First-principles data

The (103) facet of HoCo2Ge2 in I4/mmm, tetragonal (Co-terminated, with Ge beneath) was studied in r²SCAN, where its surface formation energy equals 1.31 J/m^2.
Within r²SCAN, the (131) facet of MgHf5N6 in C2/m, monoclinic (MgHf5N6-terminated, with MgHf5N6 beneath) is found to have a surface formation energy of 1.65 J/m^2.
The (103) surface of MnNi2Al3 in P4/mmm (ending in MnNi2Al3 over MnNi2Al3) was studied in r²SCAN, where its surface formation energy equals 1.69 J/m^2.
The (110) surface of Li4NbO4 in I4/m (ending in Li over O) was studied in r²SCAN, where its surface formation energy equals 1.40 J/m^2.
The (001) surface of CrB-type ZrAl in Cmcm (ending in ZrAl over ZrAl) was studied in r²SCAN, where its surface formation energy equals 1.82 J/m^2.
Within r²SCAN, the (20-1) facet of MnTa2Se4 in C2/m, monoclinic (Se-terminated, with Se and Ta beneath) is found to have a surface formation energy of 0.28 J/m^2.
Within r²SCAN, the (0001) surface of ZrFe6Ge6 in P6/mmm (ending in half a plane of Ge over Ge) is found to have a surface formation energy of 1.42 J/m^2.
Within r²SCAN, the (100) surface of Hf2Cr2C3 in C2/m (ending in half a plane of C over Hf) is found to have a surface formation energy of 3.02 J/m^2.
The (112) facet of Sr3SiO5 in I4/mcm, tetragonal (terminated by half a plane of Sr, with O beneath) was studied in r²SCAN, where its surface formation energy equals 1.05 J/m^2.
The (112) facet of HfRh4Zn2Si in P4/mmm, tetragonal (terminated by 2 Rh, with HfZn2Si beneath) was studied in r²SCAN, where its surface formation energy equals 1.89 J/m^2.
The (11-20) facet of YbMo6Se8 in R-3, rhombohedral (terminated by half a plane of Se, with half a plane of Se and Mo beneath) was studied in r²SCAN, where its surface formation energy equals 0.43 J/m^2.
The (111) surface of PtIn2 in Fm-3m (ending in In over Pt) was studied in r²SCAN, where its surface formation energy equals 0.87 J/m^2.